Computed values

With r2SCAN+rVV10, we obtain for the reaction Si-N + HBr → Si-Br + H-N of one molecule with one Si-N bond in amorphous SiOCN containing 11 atomic percent hydrogen (modeled as Si40O40N18C10H14) (at one 1.74 Å bond picked as typical, with the attacked Si bonded to 3 O and 1 N, and the leaving N to 1 H and 2 Si at angles of 107° and 139° to the bond, with the molecule beside it, before it reacts) (remark: the glass is a bond-switching model) a distance between the attacked Si and the leaving N of 1.74 Å, a r(Si_attacked–Br_molecule) of 4.02 Å, a distance between the Br of the molecule and the transferred H of 1.45 Å and a N(leaving)–H(transferred) distance of 4.18 Å.